Within r²SCAN, Ag replacing Cd in Cd2GeAs4 [Pnma] (site fraction 1/8) is found to have a substitution energy of 0.77 eV.
A neutral W-on-Mo antisite (next to 6 Mo and 2 W) in WMo8 [I4/mmm] (27-atom cell) was studied in r2SCAN+SOC, where its density of states within about 0.4 eV of the Fermi level equals 0.569 states/eV per atom.
As replacing Fe (next to 8 Fe) in Fe11Si5 [Pm-3m] (site fraction 1/22) was studied in r²SCAN (remark: doubtful: it includes the strain energy of another functional's geometry), where its substitution energy equals 1.10 eV.
Within HSE, Cu replacing Cd in CdInGaO4 [Cm] (site fraction 1/4) is found to have a lattice constant a of 10.81 Å, a lattice constant b of 6.108 Å, a lattice constant c of 6.261 Å, a mean distance from the doped site to its 6 nearest neighbours of 2.143 Å and a change in volume per atom of -2.397 %.
Within HSE, the (110) surface plane of MnIr4 [I4/m] (slab thickness = 8.5 Å) (remark: not the ground state) is found to have a magnetic moment of 0.92 μB/atom.
W replacing Si in Nb5Si3 [P6_3/mcm] (doped with 5.56% tungsten) was studied in r²SCAN, where its density of states within about 0.4 eV of the Fermi level equals 0.590 states/eV per atom.
Within r²SCAN, NiPt3Pd8Tl4 [I4/mmm] is found to have a volume of 16.5 Å³/atom.
Within GGA-PBEsol, MnFePd3Ni3 [Pmmm] is found to have a magnetic moment of 1.18 μB/atom.
The (11-20) surface of Au2AgZn [R-3m] (4.3 Å film) was studied in DFT-LDA (remark: doubtful), where its density of states within about 0.2 eV of the Fermi level equals 0.461 states/eV per atom.
Within HSE, Hg substituting for Cu (site 2 of 3) in Cu2GaAlO4 [Imm2] (1 in 8) (remark: doubtful: it includes the strain energy of another functional's geometry) is found to have a substitution energy of 2.43 eV.
Ca4La2As3O2 [I4/mmm] was studied in SevenNet-0 (machine-learned potential), where its volume equals 23.6 Å³/atom.
A neutral C-on-B antisite in PuB2C [R-3m] (24-atom cell) was studied in GGA-PBEsol, where its largest shift of a host atom equals 0.114 Å.